Simulation summary

Calculations on Se incorporated on the Cl sublattice (SeCl) in Cl2 Cr1 H12 I1 N4 in C2/m, no. 12 (1 in 4) with PBEsol yield a calculated widest DOS gap near the Fermi level EF of 1.151 eV and a calculated highest occupied to lowest unoccupied eigenvalue gap of 0.174 eV. With HSE06, we obtain for neutral interstitial N (Nᵢ) in Al1 In1 N2 in P3m1, no. 156 (36-atom cell) a calculated widest DOS gap near the Fermi level EF of 1.247 eV, a calculated highest occupied to lowest unoccupied eigenvalue gap of 1.247 eV, a total spin magnetic moment of the cell of 1 μ_B and a maximum site-projected spin moment of 0.415 μ_B. When Al0.5In0.5N (alloy, wurtzite, P63mc) is measured, the optical gap is 2.56 eV (film, sputtered on sapphire, degenerate n-type 10^20-10^21 cm-3, Burstein-Moss shifted).